With r2SCAN+rVV10, we obtain for Ti2CoZn (P4/mmm, #123) a formation energy of -0.2 eV per atom.